Relaxed structures from a DFT study of Ar on Au's site at the 1/2⟨110⟩ 60° dislocation in Au (Fm-3m)

They can include metastable forms and reference structures, such as a clean host or a free molecule. Learned potentials proposed many of the starting structures, and made any amorphous part.

The defect in the dipole's cell (ArAu629), relaxed in PBEsol with the first 423 atoms held:
630
Lattice="43.9403 0 -0.7218 1.2405 28.2963 0.7132 0 0 8.6613" pbc="T T T"
Au 42.462 10.467 -0.264
Au 44.093 12.923 -0.321
Au 37.706 3.279 -0.156
Au 29.203 5.614 -0.243
Au 34.266 5.583 -0.192
Au 24.117 5.735 -0.234
Au 30.933 7.942 -0.177
Au 25.957 8.037 -0.189
Au 40.888 8.031 -0.162
Au 37.557 10.347 -0.157
Au 39.202 12.779 -0.186
Au 40.848 15.215 -0.201
Au 42.473 17.647 -0.219
Au 41.219 1.049 -0.068
Au 39.33 5.637 -0.109
Au 35.922 7.942 -0.146
Au 32.637 10.303 -0.128
Au 27.719 10.375 -0.126
Au 42.842 3.41 -0.025
Au 3.418 10.666 0.269
Au 1.867 8.208 0.388
Au 1.799 15.387 0.369
Au 40.818 26.998 0.543
Au 42.774 22.468 0.58
Au 0.494 5.775 0.713
Au 44.384 24.811 0.692
Au 2.457 1.239 0.805
Au 4.097 3.591 0.917
Au 7.662 1.351 1.085
Au 18.012 1.334 1.193
Au 12.848 1.4 1.218
Au 19.751 3.582 1.217
Au 31.735 5.588 1.218
Au 26.666 5.664 1.198
Au 21.545 5.822 1.233
Au 5.761 5.899 1.224
Au 43.357 8.107 1.224
Au 40.011 10.398 1.245
Au 41.647 12.837 1.196
Au 43.294 15.285 1.17
Au 38.634 0.983 1.28
Au 9.334 3.659 1.262
Au 14.542 3.7 1.284
Au 36.798 5.597 1.295
Au 16.305 5.97 1.303
Au 33.429 7.931 1.283
Au 28.44 7.978 1.257
Au 38.409 7.977 1.301
Au 23.492 8.119 1.263
Au 18.646 8.322 1.307
Au 30.175 10.324 1.317
Au 35.1 10.313 1.308
Au 25.274 10.454 1.323
Au 36.76 12.731 1.304
Au 41.597 20.023 1.274
Au 43.805 1.14 1.448
Au 40.27 3.332 1.357
Au 41.872 5.698 1.374
Au 11.007 5.981 1.366
Au 9.122 8.33 1.445
Au 13.89 8.419 1.369
Au 20.42 10.669 1.357
Au 15.572 10.831 1.417
Au 22.11 13.006 1.426
Au 10.721 10.801 1.496
Au 12.356 13.234 1.533
Au 17.24 13.196 1.471
Au 18.917 15.545 1.533
Au 4.005 22.616 1.545
Au 2.067 27.171 1.468
Au 5.866 10.718 1.619
Au 7.485 13.149 1.627
Au 9.132 15.587 1.625
Au 14.023 15.634 1.564
Au 10.79 18.008 1.618
Au 15.715 18.008 1.606
Au 7.477 20.34 1.625
Au 12.456 20.394 1.639
Au 9.081 22.722 1.625
Au 5.604 24.982 1.56
Au 7.237 27.334 1.633
Au 4.296 8.295 1.67
Au 4.246 15.476 1.737
Au 5.88 17.917 1.686
Au 2.531 20.204 1.712
Au 17.445 20.357 1.665
Au 14.144 22.739 1.703
Au 10.732 25.063 1.705
Au 0.971 10.565 1.813
Au 2.598 13.026 1.765
Au 0.98 17.745 1.847
Au 15.841 25.058 1.786
Au 12.407 27.382 1.825
Au 17.54 27.356 1.858
Au 41.772 24.726 1.986
Au 43.414 27.073 2.108
Au 1.488 3.501 2.22
Au 3.093 5.848 2.314
Au 5.052 1.319 2.366
Au 10.262 1.38 2.627
Au 6.723 3.623 2.591
Au 29.203 5.614 2.644
Au 42.462 10.467 2.623
Au 44.093 12.923 2.566
Au 44.024 20.101 2.555
Au 15.429 1.388 2.66
Au 37.706 3.279 2.731
Au 11.938 3.695 2.737
Au 17.148 3.66 2.698
Au 34.266 5.583 2.695
Au 24.117 5.735 2.653
Au 18.942 5.908 2.709
Au 30.933 7.942 2.711
Au 35.922 7.942 2.741
Au 25.957 8.037 2.698
Au 40.888 8.031 2.725
Au 21.054 8.219 2.725
Au 37.557 10.347 2.73
Au 39.202 12.779 2.701
Au 40.848 15.215 2.687
Au 42.473 17.647 2.668
Au 41.219 1.049 2.819
Au 39.33 5.637 2.779
Au 8.383 5.939 2.796
Au 13.651 5.997 2.784
Au 11.514 8.386 2.846
Au 16.263 8.397 2.781
Au 32.637 10.303 2.759
Au 27.719 10.375 2.761
Au 22.843 10.556 2.78
Au 17.998 10.77 2.828
Au 42.842 3.41 2.863
Au 13.146 10.839 2.897
Au 19.678 13.114 2.891
Au 14.798 13.238 2.943
Au 1.439 22.538 2.922
Au 3.031 24.902 2.941
Au 6.713 8.3 2.967
Au 8.297 10.752 2.992
Au 9.92 13.196 3.019
Au 11.576 15.624 3.033
Au 16.472 15.608 2.99
Au 18.173 17.963 3.049
Au 6.548 22.679 3.028
Au 4.653 27.264 2.984
Au 5.044 13.1 3.134
Au 6.69 15.538 3.118
Au 8.333 17.971 3.086
Au 13.252 18.023 3.052
Au 4.998 20.283 3.091
Au 9.963 20.378 3.069
Au 14.952 20.387 3.098
Au 11.613 22.74 3.112
Au 8.168 25.039 3.072
Au 3.418 10.666 3.156
Au 3.428 17.845 3.199
Au 16.676 22.719 3.165
Au 18.393 25.019 3.232
Au 13.289 25.069 3.204
Au 9.827 27.364 3.191
Au 1.867 8.208 3.275
Au 1.799 15.387 3.256
Au 14.975 27.384 3.3
Au 40.818 26.998 3.43
Au 42.774 22.468 3.467
Au 0.494 5.775 3.6
Au 44.384 24.811 3.579
Au 2.457 1.239 3.692
Au 4.097 3.591 3.804
Au 7.662 1.351 3.972
Au 18.012 1.334 4.08
Au 12.848 1.4 4.105
Au 19.751 3.582 4.104
Au 9.334 3.659 4.149
Au 31.735 5.588 4.105
Au 26.666 5.664 4.085
Au 21.545 5.822 4.12
Au 5.761 5.899 4.111
Au 28.44 7.978 4.144
Au 43.357 8.107 4.111
Au 40.011 10.398 4.132
Au 41.647 12.837 4.083
Au 43.294 15.285 4.057
Au 38.634 0.983 4.167
Au 40.27 3.332 4.244
Au 14.542 3.7 4.171
Au 36.798 5.597 4.182
Au 16.305 5.97 4.191
Au 33.429 7.931 4.17
Au 38.409 7.977 4.188
Au 23.492 8.119 4.15
Au 18.646 8.322 4.194
Au 30.175 10.324 4.204
Au 35.1 10.313 4.195
Au 25.274 10.454 4.21
Au 20.42 10.669 4.245
Au 36.76 12.731 4.191
Au 41.597 20.023 4.161
Au 43.805 1.14 4.335
Au 41.872 5.698 4.261
Au 11.007 5.981 4.253
Au 9.122 8.33 4.332
Au 13.89 8.419 4.257
Au 15.572 10.831 4.304
Au 22.11 13.006 4.313
Au 10.721 10.801 4.383
Au 12.356 13.234 4.42
Au 17.24 13.196 4.358
Au 18.917 15.545 4.42
Au 4.005 22.616 4.433
Au 5.604 24.982 4.447
Au 2.067 27.171 4.355
Au 5.866 10.718 4.506
Au 7.485 13.149 4.514
Au 9.132 15.587 4.512
Au 14.023 15.634 4.451
Au 10.79 18.008 4.505
Au 15.715 18.008 4.493
Au 7.477 20.34 4.512
Au 12.456 20.394 4.526
Au 9.081 22.722 4.512
Au 7.237 27.334 4.52
Au 4.296 8.295 4.557
Au 4.246 15.476 4.624
Au 5.88 17.917 4.573
Au 2.531 20.204 4.599
Au 17.445 20.357 4.552
Au 14.144 22.739 4.59
Au 10.732 25.063 4.592
Au 0.971 10.565 4.7
Au 2.598 13.026 4.652
Au 0.98 17.745 4.734
Au 15.841 25.058 4.673
Au 12.407 27.382 4.712
Au 17.54 27.356 4.746
Au 41.772 24.726 4.873
Au 43.414 27.073 4.996
Au 1.488 3.501 5.107
Au 3.093 5.848 5.201
Au 5.052 1.319 5.253
Au 44.024 20.101 5.442
Au 10.262 1.38 5.514
Au 15.429 1.388 5.547
Au 6.723 3.623 5.478
Au 29.203 5.614 5.531
Au 24.117 5.735 5.54
Au 42.462 10.467 5.51
Au 44.093 12.923 5.453
Au 37.706 3.279 5.618
Au 11.938 3.695 5.624
Au 17.148 3.66 5.586
Au 34.266 5.583 5.582
Au 18.942 5.908 5.596
Au 30.933 7.942 5.598
Au 35.922 7.942 5.628
Au 25.957 8.037 5.586
Au 40.888 8.031 5.612
Au 21.054 8.219 5.612
Au 32.637 10.303 5.647
Au 37.557 10.347 5.617
Au 27.719 10.375 5.648
Au 39.202 12.779 5.588
Au 40.848 15.215 5.574
Au 42.473 17.647 5.555
Au 41.219 1.049 5.706
Au 39.33 5.637 5.666
Au 8.383 5.94 5.683
Au 13.651 5.997 5.671
Au 11.514 8.386 5.733
Au 16.263 8.397 5.668
Au 22.843 10.556 5.667
Au 17.998 10.77 5.715
Au 42.842 3.41 5.75
Au 13.145 10.839 5.784
Au 19.678 13.114 5.778
Au 14.798 13.238 5.83
Au 1.439 22.538 5.809
Au 3.031 24.902 5.828
Au 6.713 8.3 5.855
Au 8.297 10.752 5.879
Au 9.92 13.196 5.906
Au 11.576 15.624 5.92
Au 16.472 15.608 5.877
Au 13.252 18.023 5.939
Au 18.173 17.963 5.936
Au 6.548 22.679 5.916
Au 4.653 27.264 5.871
Au 3.418 10.666 6.043
Au 5.044 13.1 6.021
Au 6.69 15.538 6.005
Au 8.333 17.971 5.973
Au 4.998 20.283 5.978
Au 9.963 20.378 5.956
Au 14.952 20.387 5.985
Au 11.613 22.74 5.999
Au 8.168 25.039 5.959
Au 1.799 15.387 6.143
Au 3.428 17.845 6.086
Au 16.676 22.719 6.052
Au 18.393 25.019 6.119
Au 13.289 25.069 6.091
Au 9.827 27.364 6.078
Au 1.867 8.208 6.162
Au 14.975 27.384 6.187
Au 40.818 26.998 6.317
Au 42.774 22.468 6.354
Au 0.494 5.775 6.487
Au 44.384 24.811 6.466
Au 2.457 1.239 6.579
Au 4.097 3.591 6.692
Au 7.662 1.351 6.859
Au 43.294 15.285 6.944
Au 18.012 1.334 6.968
Au 12.848 1.4 6.992
Au 19.751 3.582 6.991
Au 9.334 3.659 7.037
Au 31.735 5.588 6.992
Au 26.666 5.664 6.973
Au 21.545 5.822 7.007
Au 5.761 5.899 6.998
Au 28.44 7.978 7.031
Au 23.492 8.119 7.038
Au 43.357 8.107 6.999
Au 40.011 10.398 7.019
Au 41.647 12.837 6.971
Au 41.597 20.023 7.048
Au 38.634 0.983 7.053
Au 40.27 3.332 7.131
Au 14.542 3.7 7.058
Au 36.798 5.597 7.069
Au 41.872 5.698 7.149
Au 11.007 5.981 7.14
Au 16.305 5.97 7.078
Au 33.429 7.931 7.057
Au 38.409 7.977 7.075
Au 18.646 8.322 7.081
Au 13.89 8.419 7.144
Au 30.175 10.324 7.091
Au 35.1 10.313 7.083
Au 25.274 10.454 7.098
Au 20.42 10.669 7.131
Au 36.76 12.731 7.079
Au 43.805 1.14 7.223
Au 9.122 8.33 7.219
Au 15.572 10.831 7.191
Au 22.11 13.006 7.2
Au 17.24 13.196 7.245
Au 2.067 27.171 7.242
Au 10.721 10.801 7.27
Au 12.356 13.234 7.307
Au 18.917 15.545 7.307
Au 14.023 15.634 7.338
Au 4.005 22.616 7.32
Au 5.604 24.982 7.334
Au 4.296 8.295 7.444
Au 5.866 10.718 7.393
Au 7.485 13.149 7.402
Au 9.132 15.587 7.399
Au 10.79 18.008 7.392
Au 15.715 18.008 7.38
Au 7.477 20.34 7.399
Au 12.456 20.394 7.413
Au 17.445 20.357 7.439
Au 9.081 22.722 7.399
Au 7.237 27.334 7.407
Au 2.598 13.026 7.539
Au 4.246 15.476 7.511
Au 5.88 17.917 7.461
Au 2.531 20.204 7.486
Au 14.144 22.739 7.477
Au 10.732 25.063 7.479
Au 0.971 10.565 7.586
Au 0.98 17.745 7.621
Au 15.841 25.058 7.56
Au 12.407 27.382 7.599
Au 17.54 27.356 7.633
Au 41.772 24.726 7.76
Au 43.414 27.073 7.883
Au 1.488 3.502 7.994
Au 5.052 1.319 8.14
Au 3.093 5.848 8.088
Au 44.024 20.101 8.33
Au 10.262 1.38 8.401
Au 15.429 1.388 8.434
Au 6.723 3.623 8.365
Au 11.938 3.695 8.511
Au 17.148 3.66 8.472
Au 18.942 5.908 8.483
Au 21.054 8.219 8.499
Au 8.383 5.939 8.569
Au 13.651 5.997 8.558
Au 11.514 8.386 8.62
Au 16.263 8.397 8.555
Au 22.843 10.556 8.554
Au 17.998 10.77 8.602
Au 6.713 8.3 8.741
Au 13.146 10.839 8.671
Au 19.678 13.114 8.665
Au 14.798 13.238 8.717
Au 1.439 22.538 8.695
Au 3.031 24.902 8.715
Au 8.297 10.752 8.766
Au 9.92 13.196 8.793
Au 11.576 15.624 8.807
Au 16.472 15.608 8.764
Au 13.252 18.023 8.826
Au 18.173 17.963 8.823
Au 9.963 20.378 8.843
Au 6.548 22.679 8.802
Au 8.168 25.039 8.846
Au 4.653 27.264 8.757
Au 5.044 13.1 8.908
Au 6.69 15.538 8.892
Au 8.333 17.971 8.86
Au 4.998 20.283 8.865
Au 14.952 20.387 8.872
Au 11.613 22.74 8.886
Au 16.676 22.719 8.939
Au 3.428 17.845 8.973
Au 18.393 25.019 9.006
Au 13.289 25.069 8.977
Au 9.827 27.364 8.965
Au 14.975 27.384 9.074
Au 30.895 0.925 -0.354
Au 25.768 1.06 -0.352
Au 20.595 1.256 -0.282
Au 27.495 3.312 -0.301
Au 32.582 3.254 -0.268
Au 22.343 3.492 -0.261
Au 36.05 0.975 -0.25
Au 29.421 12.718 -0.067
Au 34.319 12.701 -0.106
Au 35.975 15.123 -0.091
Au 37.599 17.556 -0.062
Au 24.539 12.891 -0.037
Au 31.102 15.077 -0.018
Au 26.212 15.222 0.031
Au 32.755 17.491 0.029
Au 39.183 19.999 -0.035
Au 21.354 15.45 0.073
Au 27.885 17.537 0.09
Au 23.053 17.788 0.141
Au 34.374 19.95 0.082
Au 29.605 19.809 0.178
Au 24.828 20.13 0.199
Au 19.921 20.294 0.221
Au 32.545 22.338 0.171
Au 26.796 22.442 0.241
Au 37.562 22.376 0.16
Au 34.04 24.675 0.239
Au 21.722 22.606 0.271
Au 28.613 24.72 0.293
Au 23.498 24.879 0.309
Au 30.441 26.896 0.265
Au 35.639 26.975 0.344
Au 25.255 27.121 0.336
Au 39.17 24.705 0.361
Au 20.104 27.3 0.4
Au 33.443 0.928 1.126
Au 28.346 0.956 1.076
Au 23.178 1.162 1.126
Au 30.039 3.263 1.148
Au 35.135 3.258 1.226
Au 24.926 3.399 1.151
Au 38.409 15.163 1.304
Au 40.029 17.592 1.315
Au 31.874 12.686 1.359
Au 26.975 12.791 1.391
Au 33.542 15.093 1.394
Au 35.176 17.525 1.429
Au 28.651 15.123 1.453
Au 23.786 15.343 1.497
Au 30.339 17.437 1.523
Au 31.991 19.92 1.533
Au 36.768 19.976 1.487
Au 25.478 17.685 1.564
Au 20.619 17.881 1.597
Au 27.241 20.039 1.62
Au 35.013 22.346 1.606
Au 31.233 24.533 1.584
Au 22.38 20.214 1.658
Au 29.322 22.333 1.694
Au 40.139 22.412 1.722
Au 24.221 22.524 1.708
Au 19.194 22.671 1.723
Au 36.569 24.682 1.717
Au 26.046 24.788 1.734
Au 32.981 26.874 1.737
Au 20.937 24.96 1.778
Au 27.825 27.046 1.772
Au 22.673 27.22 1.816
Au 38.206 26.982 1.867
Au 30.884 0.911 2.528
Au 25.755 1.079 2.539
Au 36.019 0.949 2.632
Au 20.593 1.256 2.606
Au 32.577 3.247 2.616
Au 27.496 3.312 2.585
Au 22.343 3.492 2.626
Au 29.42 12.719 2.821
Au 34.32 12.697 2.781
Au 24.539 12.894 2.849
Au 35.975 15.125 2.796
Au 37.597 17.557 2.825
Au 31.108 15.057 2.871
Au 26.214 15.232 2.918
Au 32.763 17.499 2.915
Au 39.181 19.997 2.851
Au 21.354 15.448 2.96
Au 27.896 17.571 2.98
Au 23.052 17.785 3.027
Au 29.642 19.906 3.032
Au 34.358 19.951 2.971
Au 32.009 22.306 3.022
Au 37.571 22.374 3.044
Au 24.823 20.125 3.088
Au 19.919 20.292 3.11
Au 26.756 22.446 3.125
Au 33.837 24.549 3.1
Au 21.697 22.604 3.163
Au 28.645 24.687 3.151
Au 39.166 24.705 3.243
Au 23.483 24.879 3.202
Au 30.43 26.884 3.162
Au 35.551 26.908 3.222
Au 25.244 27.126 3.228
Au 20.102 27.3 3.287
Au 33.438 0.923 4.004
Au 28.342 0.957 3.966
Au 23.178 1.159 4.016
Au 30.035 3.265 4.032
Au 24.926 3.398 4.044
Au 35.133 3.256 4.105
Au 38.409 15.162 4.191
Au 40.029 17.592 4.201
Au 31.874 12.684 4.252
Au 26.974 12.793 4.277
Au 28.65 15.129 4.337
Au 33.543 15.09 4.278
Au 35.176 17.525 4.32
Au 23.787 15.342 4.383
Au 30.338 17.448 4.375
Au 25.478 17.685 4.449
Au 36.768 19.976 4.372
Au 35.005 22.341 4.421
Au 20.619 17.881 4.486
Au 31.996 19.913 4.463
Au 27.24 20.038 4.512
Au 22.381 20.215 4.547
Au 29.341 22.315 4.512
Au 40.139 22.412 4.611
Au 24.223 22.525 4.584
Au 19.194 22.671 4.617
Au 31.226 24.52 4.59
Au 36.58 24.675 4.583
Au 26.049 24.789 4.613
Au 32.974 26.868 4.614
Au 27.826 27.045 4.623
Au 20.937 24.96 4.668
Au 38.214 26.98 4.743
Au 22.673 27.219 4.706
Au 30.885 0.927 5.408
Au 25.768 1.058 5.429
Au 36.051 0.971 5.514
Au 20.594 1.256 5.493
Au 27.494 3.313 5.474
Au 32.578 3.254 5.498
Au 22.344 3.491 5.513
Au 29.421 12.72 5.708
Au 34.32 12.7 5.669
Au 24.54 12.892 5.736
Au 35.975 15.123 5.684
Au 37.599 17.556 5.712
Au 39.182 19.998 5.737
Au 31.102 15.077 5.758
Au 26.212 15.224 5.804
Au 21.354 15.449 5.847
Au 32.756 17.486 5.799
Au 27.887 17.543 5.868
Au 23.053 17.788 5.913
Au 29.615 19.822 5.886
Au 34.375 19.948 5.862
Au 32.515 22.328 5.866
Au 37.565 22.376 5.931
Au 24.826 20.131 5.976
Au 19.921 20.295 5.998
Au 26.803 22.444 6
Au 28.626 24.712 6.01
Au 34.041 24.658 5.966
Au 21.724 22.607 6.053
Au 39.175 24.703 6.131
Au 23.499 24.88 6.093
Au 30.435 26.89 6.055
Au 35.642 26.966 6.1
Au 25.256 27.12 6.121
Au 20.104 27.3 6.175
Au 28.349 0.959 6.852
Au 33.488 0.976 6.896
Au 23.181 1.161 6.901
Au 30.04 3.266 6.922
Au 24.929 3.396 6.928
Au 35.147 3.273 6.996
Au 31.873 12.69 7.136
Au 38.409 15.163 7.078
Au 40.03 17.593 7.088
Au 26.975 12.791 7.164
Au 28.654 15.125 7.225
Au 33.541 15.094 7.168
Au 35.174 17.526 7.206
Au 23.782 15.335 7.27
Au 30.335 17.465 7.281
Au 25.467 17.671 7.337
Au 31.98 19.927 7.332
Au 36.775 19.973 7.26
Au 35.033 22.355 7.34
Au 20.62 17.883 7.372
Au 27.247 20.023 7.393
Au 22.385 20.218 7.433
Ar 29.758 22.363 7.442
Au 31.551 24.677 7.418
Au 40.139 22.412 7.499
Au 24.266 22.528 7.475
Au 19.2 22.672 7.5
Au 36.605 24.69 7.48
Au 26.092 24.774 7.5
Au 27.851 27.021 7.525
Au 33.101 26.988 7.507
Au 20.939 24.961 7.554
Au 38.229 26.988 7.636
Au 22.676 27.221 7.591
